DFT results

We ran PBEsol on ordered Zr₀.₅Ti₀.₅O₂ (space group I-4m2, No. 119) and found that its lattice constant a is 3.887 Å, its lattice constant c is 10.15 Å, its density is 4.400 g/cm³, its mean distance to the nearest neighbour is 1.980 Å, its shortest distance from Ti to its first shell of neighbours is 1.966 Å and its longest distance from Ti to its first shell of neighbours is 1.978 Å. When Zr0.5Ti0.5O2 (orthorhombic, Pbcn) is measured, the density is 5.06 g/cm³.

When Au₂CuSn₃ (space group C2/m, No. 12) (under uniaxial strain of -1% in the [010] direction) is calculated with PBEsol, the lattice constant a is 22.34 Å, the lattice constant b is 4.220 Å, the lattice constant c is 5.367 Å, the density is 10.68 g/cm³, the mean distance to the nearest neighbour is 2.703 Å and the shortest distance from Cu to its first shell of neighbours is 2.679 Å.

When Mn₄N (space group Pm-3m, No. 221) (+2.4% equibiaxial strain in (111)) is calculated with PBEsol (remark: doubtful), the lattice constant a is 3.724 Å, the density is 7.522 g/cm³, the mean distance to the nearest neighbour is 2.009 Å, the shortest distance from Mn to its first shell of neighbours is 1.862 Å, the longest distance from Mn to its first shell of neighbours is 2.668 Å and the strain normal to the (111) plane is -1.667 %. Measurements on unstrained Mn4N (Pm-3m) find a = 3.857 Å (298 K) and a density of 6.76 g/cm³ (X-ray).

We ran PBE on ordered Hf₀.₅Zr₀.₅C (space group P4/mmm, No. 123) (under uniaxial strain of +1% in the [001] direction) and found that its lattice constant a is 3.304 Å, its lattice constant c is 4.726 Å, its density is 9.452 g/cm³, its mean distance to the nearest neighbour is 2.336 Å, its shortest distance from Hf to its first shell of neighbours is 2.336 Å and its longest distance from Hf to its first shell of neighbours is 2.363 Å.

When InAsO4 (space group P3121) is calculated with PBEsol, the lattice constant a is 5.056 Å, the lattice constant c is 12.15 Å, the density is 4.699 g/cm³, the mean distance to the nearest neighbour is 1.774 Å, the shortest distance from O to its first shell of neighbours is 1.720 Å and the longest distance from O to its first shell of neighbours is 1.720 Å.

When KFe₂Se₂ (space group I4/mmm, No. 139) (under 1.5 GPa pressure) is calculated with PBE (remark: doubtful), the lattice constant a is 3.815 Å, the lattice constant c is 13.17 Å, the density is 5.350 g/cm³, the mean distance to the nearest neighbour is 2.520 Å and the mean distance from the Fe site to its 4 nearest neighbours is 2.313 Å.

When CaZrSi₂ (space group Amm2, No. 38) is calculated with PBEsol, the lattice constant a is 3.723 Å, the lattice constant b is 4.051 Å, the lattice constant c is 10.33 Å, the density is 3.997 g/cm³, the mean distance to the nearest neighbour is 2.622 Å and the shortest distance from Zr to its first shell of neighbours is 2.805 Å.

When Ba2HfNbO6 (space group P4/mmm) (at 8 GPa) is calculated with PBEsol, the lattice constant a is 4.061 Å, the lattice constant c is 8.132 Å, the density is 7.949 g/cm³ and the mean distance to the nearest neighbour is 2.189 Å.